Calculated properties

[HSE06 hybrid DFT] LiNi4Sb (space group F-43m): theoretical energy band gap = 0.0 eV